Simulation summary

Formula; Symmetry; Method; Elastic constant (C44) [GPa]; Elastic constant (C55) [GPa]; Elastic constant (C66) [GPa]
Co3B; Cmcm; r²SCAN; 76.9; 178; 147
orthorhombic Al4 Au4 Mg3; Immm, orthorhombic; r²SCAN; 13.8; 23.3; 49.9